DFT results

We ran scalar-relativistic r²SCAN on the isolated neutral Y–Ag diatomic system (lowest-energy electronic state found) and found that its highest occupied molecular orbital energy at a separation of 0.3 Å is -4.26 eV, its highest occupied molecular orbital energy at a separation of 0.35 Å is -3.74 eV, its highest occupied molecular orbital energy at a separation of 0.4 Å is -3.04 eV, its highest occupied molecular orbital energy at a separation of 0.45 Å is -3.88 eV, its highest occupied molecular orbital energy at a separation of 0.5 Å is -3.95 eV and its highest occupied molecular orbital energy at a separation of 0.6 Å is -3.32 eV.
When an isolated pair of neutral Te and I atoms (lowest electronic state found) is calculated with scalar-relativistic r²SCAN, the highest occupied molecular orbital energy at a separation of 0.8 Å is -3.59 eV, the highest occupied molecular orbital energy at a separation of 0.9 Å is -2.72 eV, the highest occupied molecular orbital energy at a separation of 1 Å is -2.77 eV, the highest occupied molecular orbital energy at a separation of 1.1 Å is -3.07 eV, the highest occupied molecular orbital energy at a separation of 1.2 Å is -3.31 eV and the highest occupied molecular orbital energy at a separation of 1.3 Å is -3.48 eV.
When the isolated neutral P–Ag diatomic system (lowest-energy electronic state found) is calculated with scalar-relativistic r²SCAN, the highest occupied molecular orbital energy at a separation of 0.6 Å is -6.48 eV, the highest occupied molecular orbital energy at a separation of 0.7 Å is -7.07 eV, the highest occupied molecular orbital energy at a separation of 0.8 Å is -5.83 eV, the highest occupied molecular orbital energy at a separation of 0.9 Å is -5.46 eV, the highest occupied molecular orbital energy at a separation of 1 Å is -5.06 eV and the highest occupied molecular orbital energy at a separation of 1.1 Å is -5.24 eV.
We ran scalar-relativistic r²SCAN on the isolated neutral S–Lu diatomic system (lowest-energy electronic state found) and found that its highest occupied molecular orbital energy at a separation of 0.6 Å is -5.46 eV, its highest occupied molecular orbital energy at a separation of 0.7 Å is -4.22 eV, its highest occupied molecular orbital energy at a separation of 0.8 Å is -3.13 eV, its highest occupied molecular orbital energy at a separation of 0.9 Å is -4.01 eV, its highest occupied molecular orbital energy at a separation of 1 Å is -3.69 eV and its highest occupied molecular orbital energy at a separation of 1.1 Å is -3.05 eV.
We ran scalar-relativistic r²SCAN on the isolated neutral As–Pb diatomic system (lowest-energy electronic state found) and found that its highest occupied molecular orbital energy at a separation of 0.8 Å is -2.24 eV, its highest occupied molecular orbital energy at a separation of 0.9 Å is -2.34 eV, its highest occupied molecular orbital energy at a separation of 1 Å is -2.65 eV, its highest occupied molecular orbital energy at a separation of 1.1 Å is -3.08 eV, its highest occupied molecular orbital energy at a separation of 1.2 Å is -3.53 eV and its highest occupied molecular orbital energy at a separation of 1.3 Å is -3.97 eV.
When the isolated neutral Br–Pd diatomic system (lowest-energy electronic state found) is calculated with scalar-relativistic r²SCAN, the highest occupied molecular orbital energy at a separation of 2.2 Å is -5.87 eV.
When the isolated neutral He–Cs diatomic system (lowest-energy electronic state found) is calculated with scalar-relativistic r²SCAN, the highest occupied molecular orbital energy at a separation of 0.35 Å is -2.44 eV, the highest occupied molecular orbital energy at a separation of 0.4 Å is -2.45 eV, the highest occupied molecular orbital energy at a separation of 0.45 Å is -2.37 eV, the highest occupied molecular orbital energy at a separation of 0.5 Å is -2.29 eV, the highest occupied molecular orbital energy at a separation of 0.6 Å is -2.34 eV and the highest occupied molecular orbital energy at a separation of 0.7 Å is -2.44 eV.
We ran scalar-relativistic r²SCAN on an isolated pair of neutral B and Nb atoms (lowest electronic state found) and found that its highest occupied molecular orbital energy at a separation of 1.5 Å is -3.85 eV and its highest occupied molecular orbital energy at a separation of 1.6 Å is -3.87 eV.
We ran scalar-relativistic r²SCAN on the isolated neutral C–Ta diatomic system (lowest-energy electronic state found) and found that its highest occupied molecular orbital energy at a separation of 0.2 Å is -4.67 eV, its highest occupied molecular orbital energy at a separation of 0.25 Å is -6.11 eV, its highest occupied molecular orbital energy at a separation of 0.3 Å is -5.63 eV, its highest occupied molecular orbital energy at a separation of 0.35 Å is -4.58 eV, its highest occupied molecular orbital energy at a separation of 0.4 Å is -3.62 eV and its highest occupied molecular orbital energy at a separation of 0.45 Å is -2.97 eV.
When the isolated neutral Kr–Xe diatomic system (lowest-energy electronic state found) is calculated with scalar-relativistic r²SCAN, the highest occupied molecular orbital energy at a separation of 1.3 Å is -2.63 eV, the highest occupied molecular orbital energy at a separation of 1.4 Å is -2.78 eV, the highest occupied molecular orbital energy at a separation of 1.5 Å is -2.75 eV, the highest occupied molecular orbital energy at a separation of 1.6 Å is -2.70 eV, the highest occupied molecular orbital energy at a separation of 1.8 Å is -2.64 eV and the highest occupied molecular orbital energy at a separation of 2 Å is -3.47 eV.
We ran scalar-relativistic r²SCAN on the isolated neutral Na–Rb diatomic system (lowest-energy electronic state found) and found that its highest occupied molecular orbital energy at a separation of 1.8 Å is -3.14 eV, its highest occupied molecular orbital energy at a separation of 2 Å is -3.09 eV, its highest occupied molecular orbital energy at a separation of 2.2 Å is -3.05 eV, its highest occupied molecular orbital energy at a separation of 2.4 Å is -3.00 eV, its highest occupied molecular orbital energy at a separation of 2.6 Å is -2.95 eV and its highest occupied molecular orbital energy at a separation of 2.8 Å is -2.89 eV.
We ran scalar-relativistic r²SCAN on the isolated neutral V–Pd diatomic system (lowest-energy electronic state found) and found that its highest occupied molecular orbital energy at a separation of 2 Å is -3.93 eV.